First-principles data

Task: estimate the RPA+rSE@PBEsol//r2SCAN+rVV10 result for HNMe2 adsorbed on Si0.5Ge0.5(100)-(2×1), with one H on each dimer atom (molecular adsorbate, areal density 0.82 nm⁻²) (remark: not checked against measurements; one random arrangement of the alloy).
Answer: adsorption energy E$_{ads}$ (negative = exothermic) -0.35 eV

Q: What does ωB97M-V/C-PCM//B3LYP-D4 give for H$_{3}$O⁺-mediated Si–N hydrolysis in the SiN_x cluster model Si(OH)$_{3}$-NH$_{2}$ in aqueous acid (associative pathway, 2 additional explicit waters, etchant concentration 1 mol/L) (remark: this method missed its lab check; ωB97M-V's Si-N barriers are far below those from measured etch rates)?
A: The Gibbs free energy barrier at 25 °C (largest rise from the reactants or any preceding minimum) is 35.6 kJ/mol and the log10 of the per-bond transition state theory rate in s⁻¹ at 25 °C in 1 M etchant is 6.6.

Task: estimate the r2SCAN+rVV10 result for a C atom (bonded to O, and to Si of the surface) of intact adsorbed CO on bare Si(100) slab with p(2×2) dimer buckling (θ = 0.85 nm⁻²).
Answer: bond length d(C-O) 1.14 Å, adsorbate–surface C–Si bond length 1.85 Å and Δz above the uppermost heavy atom of the adsorbate-free surface 1.1 Å

Q: What does r2SCAN+rVV10 give for w-ZnO:Be with Be at 25% of cation sites (0 GPa, one Zn$_{36}$Be$_{12}$O$_{48}$ quasirandom supercell, spatially uniform +P to −P switching through P6_3/mmc)?
A: The average relative displacement of anions and cations on polarization reversal is 1.193 Å and the mean effective charge of an anion over its switching displacement is -1.99 e.

Q: What does r2SCAN+rVV10 give for wurtzite AlN co-doped with Ca (4.17% of cation sites) and Si (4.17% of cation sites) (no applied stress, one SQS realization with cell contents Al$_{44}$Ca$_{2}$Si$_{2}$N$_{48}$, uniformly poled (one domain)) (remark: not checked against measurements)?
A: The elastic constant C$_{11}$ is 383 GPa, the elastic constant C$_{12}$ is 138 GPa, the elastic constant C$_{13}$ is 110 GPa, the elastic constant C$_{33}$ is 363 GPa and the elastic constant C$_{44}$ is 114 GPa.

Q: What does r2SCAN+rVV10 give for 2,2,6,6-tetramethyl-3,5-heptanedione (enol) adsorbed on bare Ru(0001) surface (surface cell area 1.57 nm²)?
A: The shortest distance from the molecule's C to the surface's Ru is 2.15 Å, the shortest distance from the molecule's O to the surface's Ru is 2.03 Å, the maximum fractional increase in the molecule's C-O bond length upon adsorption is 11 % and the Bader charge of the adsorbate is -0.77 e.

Task: estimate the DFT (PBEsol) result for monolayer α-In$_{2}$Se$_{3}$ (biaxially strained by -4%, homogeneous polarization reversal with the lattice clamped) (remark: not checked against measurements).
Answer: switching barrier 12.26 meV per 5-atom cell

Task: estimate the r2SCAN+rVV10 + spin-orbit coupling result for free-standing h-BN monolayer with an I adatom (remark: the conduction band edge is a weakly bound state; such values missed their lab check).
Answer: (0/1+) thermodynamic transition level below the conduction band edge 6.12 eV and (1−/0) thermodynamic transition level below the conduction band edge 2.88 eV

Q: What does hybrid DFT (HSE06) give for As on Si's site next to a vacancy of C in 4H-SiC (space group P63mc) (4H polytype, charge 0, spin 1/2, on the hexagonal site of Si and the quasi-cubic site of C, about Cs symmetry)?
A: The total arsenic spin population is 0.04 electrons, the total carbon spin population is 0.29 electrons and the total silicon spin population is 0.67 electrons.

Q: What does HISS give for V_O near the a-Al$_{2}$O$_{3}$/a-InGaZn$_{4}$O$_{7}$ interface (0.1 Å from interface 1 on the amorphous Al$_{2}$O$_{3}$ side) (remark: one site in one model; one charge is only metastable; a nearby site is lower; a lower state of another sort isn't counted; a lower structure may be missing; the same calculation in HSE06 missed its lab check)?
A: The +2/+1 CTL referenced to the VBM of amorphous InGaZn$_{4}$O$_{7}$ is 3.78 eV.

Task: estimate the harmonic transition-state theory on r2SCAN+rVV10//rev-vdW-DF2 result for the reaction SiCl2CH2CHCH2* → CH2CHCH2* + SiCl2* on Si-terminated IrSi(011) (axes b < a < c) (remark: the same calculation in rev-vdW-DF2 missed its lab check on barriers).
Answer: log10 of the rate constant of the forward reaction in s⁻¹ at 200 °C 4.3, log10 of the rate constant of the forward reaction in s⁻¹ at 300 °C 5.9, log10 of the rate constant of the forward reaction in s⁻¹ at 400 °C 7.1 and 300 °C reverse rate constant per site at unit coverages, log10(k/s⁻¹) 1.9

Q: What does rev-vdW-DF2 give for Al(CH3)3 adsorbed on Al/Ni-terminated NiAl(110) precovered with 0.6 iPr-amd per nm² (1.64 nm² cell, iPr-amd: N,N'-diisopropylacetamidinate) (remark: this method missed its lab check on clean surfaces)?
A: The E$_{ads}$ (negative if bound) is -0.97 eV.

Task: estimate the LAK on r2SCAN geometries result for an O atom (bonded to 3 In at 2.03 to 2.10 Å) in amorphous indium gallium zinc oxide with an atomic ratio of In:Ga:Zn = 3:1:1 (pristine structure from quench run 2) (remark: such values missed their lab check; a learned potential made the glass).
Answer: C_Q(¹⁷O) 4.56 MHz

Q: What does r2SCAN+rVV10 give for the reaction C (adatom) + Ge (top layer) → C (top layer) + Ge (adatom) (incorporation of an adatom) on 2×1 reconstruction of the clean Ge(001) surface (2.56 nm² supercell)?
A: The average bond length between the C adatom and the host atoms is 1.85 Å.

Task: estimate the rev-vdW-DF2//r2SCAN+rVV10 result for the removal of one surface atom as AlF3(g) on 2.9 HF/nm² adsorbed on fluorinated α-Al$_{2}$O$_{3}$(0001) with an initial bridging-F coverage of 15.3 nm⁻² (1.37 nm² supercell) (remark: not checked against measurements; a rebuilt layer, which a real surface needn't reach; an upper bound).
Answer: lowest removal energy found among the sites, with any ligands supplied by the surface 3.02 eV

Q: What does harmonic transition-state theory on RPBE//rev-vdW-DF2 give for MoO$_{2}$Br$_{2}$(ads) → MoOBr$_{2}$(ads) + O(ads) on Mo(110) at a CH$_{3}$ precoverage of 7.1 nm⁻² (supercell area of 1.12 nm²) (remark: may be too fast, as any rise to the separated fragments isn't counted)?
A: The log10 of the rate constant of the forward reaction in s⁻¹ at 200 °C is 3.7, the log10 of the rate constant of the forward reaction in s⁻¹ at 300 °C is 5.3, the log10 of the rate constant of the forward reaction in s⁻¹ at 400 °C is 6.4 and the log10 of the reactive sticking coefficient at 300 °C, neglecting site blocking by the layer is -9.9.

Task: estimate the ωB97M-V//ωB97X-D3(BJ) result for the gas-phase dissociative ionization e⁻ + GeCl3(dmp) → GeCl2(dmp)⁺ + Cl + 2 e⁻ (dmp: 3-dimethylaminopropyl) (remark: not checked against measurements).
Answer: reaction threshold energy from thermochemistry at 0 K 9.11 eV

Q: What does BEEF-vdW on rescaled rev-vdW-DF2 geometries give for Cl in place of one Mo atom 0.6 Å below the Si-terminated Mo3Si(110) surface (Cl relaxes off the site) (remark: the same calculation in rev-vdW-DF2 missed its lab check on pure metals; metastable, as the impurity lies lower away from the site)?
A: The ΔE for host + HCl(g) → host with Cl replacing one Mo + ½ H$_{2}$(g) + Mo(s) is 1.50 eV and the impurity segregation energy, E(this site) − E(same site type 4.1 Å deep) is -3.07 eV.

Q: What does scalar-relativistic CCSD(T) give for an isolated neutral Ag–Pb atom pair (lowest electronic state found, head-on collision, vs. center-of-mass energy) (remark: not checked against measurements; lacks spin-orbit coupling, which matters here)?
A: The r$_{min}$ at 1 eV is 2.090 Å, the r$_{min}$ at 3 eV is 1.978 Å, the r$_{min}$ at 10 eV is 1.780 Å, the r$_{min}$ at 30 eV is 1.551 Å and the r$_{min}$ at 100 eV is 1.279 Å.

Task: estimate the ωB97M-V//ωB97X-D3(BJ) result for the gas-phase dissociative ionization e⁻ + NMe2Pr → nPr + NMe2⁺ + 2 e⁻ (parent molecule: N,N-dimethylpropylamine) (remark: a ground state's spin is unsure; the ion is taken intact, though it has a lower isomer).
Answer: reaction threshold energy from thermochemistry at 0 K 12.09 eV

Task: estimate the scalar-relativistic LDA result for an isolated neutral Be–Mn atom pair (most stable electronic state found, E = 0 for the dissociated atoms) (remark: not checked against measurements).
Answer: V(r = 0.1 Å) 7323.5 eV, V(r = 0.125 Å) 5138.1 eV, V(r = 0.15 Å) 3782.3 eV, V(r = 0.2 Å) 2217.2 eV, V(r = 0.25 Å) 1380.2 eV and V(r = 0.3 Å) 900.0 eV

Task: estimate the r2SCAN+rVV10//rev-vdW-DF2 result for Si$_{2}$H$_{6}$(ads) → SiH$_{3}$SiH$_{2}$(ads) + H(ads) on acetylacetonate-covered Rh(111) (1.9 ligands/nm²) (1.57 nm² cell, acac: acetylacetonate) (remark: the same calculation in rev-vdW-DF2 missed its lab check on clean surfaces' barriers; a bond is so stretched that an adsorbate may be little more than its pieces; an adsorbed state may be short-lived; the saddle is mainly another motion than the bond's breaking; the slab's lower magnetic state isn't used).
Answer: E$_{a}$,rev (from separately adsorbed products) 5.17 eV

Task: estimate the r2SCAN-D4//PBE0-D3(BJ) result for the gas-phase reaction PH2(SMe) → PH + MeSH (remark: not checked against measurements).
Answer: reaction enthalpy ΔH$_{r}$ at T = 298 K 227.0 kJ/mol

Task: estimate the r2SCAN+rVV10 on r2SCAN geometries result for brittle cleavage parallel to the (111) crystallographic plane of ZrC (space group Fm-3m) (stepped cleavage, 6.66 × 6.66 Å surface cell, γ = 60°) (remark: not checked against measurements; may depend on the slab's thickness; r2SCAN probably overstates the clean faces' magnetism).
Answer: Griffith work of fracture after relaxation (both fracture surfaces together, lowest-energy structure identified by r2SCAN) 6.27 J m⁻²